Calculated properties

With HSE06, we obtain for a free-standing 2D crystal of MnPS3 [C2/m] (2 layers) (remark: not the ground state) an electron affinity χ of 4.34 eV. With PBE+D3, we obtain for a free-standing 2D crystal of BiI6Sb [R3] (2 layers) an electron affinity χ of 3.92 eV. Experiment gives GaAs (F-43m) an electron affinity of 4.07 eV (p-type). Calculations on the (11-20) surface of wurtzite GaAs [P63mc] (6.0 Å film) with PBE+D3 yield an electron affinity χ of 4.46 eV. Calculations on a chalcopyrite AgAlS2(110) slab (8.0 Å film) with PW91 yield an electron affinity χ of 4.03 eV. With SCAN, we obtain for a B1 FRb(001) slab (11.5 Å film) an electron affinity χ of 0.37 eV. Calculations on a free-standing 2D crystal of Be3C4S4Si4Zn with PBE (remark: doubtful) yield an electron affinity χ of 4.33 eV. Calculations on a (111)-oriented film of CaF2 (about 9 Å thick, with Br for the outermost F) with r2SCAN yield an electron affinity χ of 3.08 eV. Calculations on the (100) surface of HfTiO4 [I-4m2] (5.8 Å film) with optB88-vdW yield an electron affinity χ of 4.35 eV.